compound & space group & theory & refractive index & Δn & measured \\
\hline
AlF$_6$Lu & C2/m, no. 12 & r2SCAN, of the electrons alone, at long wavelengths & 1.396 & 0.001 & - \\
δ-NOTa & - & r2SCAN, of the electrons alone, at long wavelengths & 2.586 & 0.057 & - \\
K2TiF6 & P-3m1 & r2SCAN, of the electrons alone, at long wavelengths & 1.498 & 0.017 & refractive index = 1.475 (at 589 nm) \\
Hg$_2$Nb$_2$O$_7$ & Ima2, no. 46 & r2SCAN, of the electrons alone, at long wavelengths & 2.563 & 0.076 & - \\
K3Sc2V3O12 & C2/c & r2SCAN, of the electrons alone, at long wavelengths & 1.858 & 0.058 & - \\
O$_9$ScV$_3$ & R32, no. 155 & r2SCAN, of the electrons alone, at long wavelengths & 1.882 & 0.081 & - \\
Sc$_2$Se$_3$ & Immm, no. 71 & r2SCAN, of the electrons alone, at long wavelengths & 2.936 & 0.207 & - \\
AsO$_5$Ta & P2$_1$2$_1$2$_1$, no. 19 & r2SCAN, of the electrons alone, at long wavelengths & 1.898 & 0.084 & - \\
NaTbW2O8 & P1 & r2SCAN, of the electrons alone, at long wavelengths & 1.999 & 0.107 & - \\
O$_4$PmTa & P2$_1$/c, no. 14 & r2SCAN, of the electrons alone, at long wavelengths & 2.157 & 0.049 & - \\
Mg$_2$N$_3$Nb & C2/m, no. 12 & r2SCAN, of the electrons alone, at long wavelengths & 2.890 & 0.455 & - \\
LiNdTi2O6 & R3 & r2SCAN, of the electrons alone, at long wavelengths & 2.332 & 0.099 & - \\
Na$_2$O$_3$Ti & C2/c, no. 15 & r2SCAN, of the electrons alone, at long wavelengths & 1.767 & 0.245 & - \\
KLiHfTe3 & Pnma & r2SCAN, of the electrons alone & 2.695 & 0.919 & - \\
BCsO$_2$ & Cmc2$_1$, no. 36 & r2SCAN, of the electrons alone, at long wavelengths & 1.595 & 0.072 & - \\
Cs2WO4 & R3m & r2SCAN, of the electrons alone, at long wavelengths & 1.488 & 0.009 & - \\